Calculated properties

Formula & Symmetry & System & Theory & Result & experimental value \\
\hline
tetragonal Ti₃O₄ & I4/mmm & compare: mixture & DFT-PBE & PBE-optimized volume 10.09 Å³/atom; PBE formation energy -2.764 eV atom⁻¹ & - \\
orthorhombic Sr(N₃)₂ & Fddd & compare: mixture & DFT-PBE & PBE-optimized volume 15.57 Å³/atom; PBE formation energy -0.157 eV atom⁻¹ & formation enthalpy = 8.8 kJ/mol, or 0.013 eV/atom (298 K) \\
cubic CoNiBe₂ & Fm-3m & compare: elements & DFT-PBE & PBE-optimized volume 8.75 Å³/atom; PBE formation energy -0.411 eV atom⁻¹ & - \\
monoclinic SrGeS₂ & P2₁/m & compare: mixture & DFT-PBE & PBE-optimized volume 29.80 Å³/atom; PBE formation energy -1.224 eV atom⁻¹ & - \\
Sc2ZrIn & P4/mmm & compare: mixture & DFT-PBE & PBE-optimized volume 22.71 Å³/atom; PBE formation energy -0.254 eV atom⁻¹; maximum atomic magnetic moment (PBE) 0.00 μ_B & - \\